* NdPtSn in Pnma: r²SCAN crystallographic density D_x 10.92 g/cc, decomposition energy ΔE_d (compound minus competing phases) -116 meV/atom, DOS at E_F 0.51 per eV per atom
* zinc-blende GaSb in F-43m: r²SCAN+rVV10 crystallographic density D_x 5.59 g/cc, decomposition energy ΔE_d (compound minus competing phases) -206 meV/atom, cohesion energy 3.12 eV per atom [lab value: density = 5.6 g/cm³, cohesive energy = 587 kJ/mol, or 3.04 eV per atom (heats of formation)]
* Ba3Rh4Zn4 in I-43m: r²SCAN crystallographic density D_x 7.35 g/cc, decomposition energy ΔE_d (compound minus competing phases) -26 meV/atom, cohesion energy 3.47 eV per atom, DOS at E_F 0.07 per eV per atom
* Hf4S in P2/c: r²SCAN crystallographic density D_x 11.75 g/cc, decomposition energy ΔE_d (compound minus competing phases) 79 meV/atom, cohesion energy 6.36 eV per atom, DOS at E_F 0.52 per eV per atom
* Rh3BiH in Pm-3m: r²SCAN crystallographic density D_x 13.05 g/cc, decomposition energy ΔE_d (compound minus competing phases) 0 meV/atom, cohesion energy 4.27 eV per atom, DOS at E_F 0.61 per eV per atom
* Y4Si3 in I-43d: revTPSS crystallographic density D_x 4.38 g/cc, DOS at E_F 0.11 per eV per atom
* Li2CuSb in F-43m: r²SCAN+rVV10 crystallographic density D_x 5.36 g/cc, decomposition energy ΔE_d (compound minus competing phases) 32 meV/atom, cohesion energy 3.01 eV per atom
* Li5In4 in P-3m1: r²SCAN crystallographic density D_x 4.72 g/cc, decomposition energy ΔE_d (compound minus competing phases) -4 meV/atom, cohesion energy 2.32 eV per atom, DOS at E_F 0.15 per eV per atom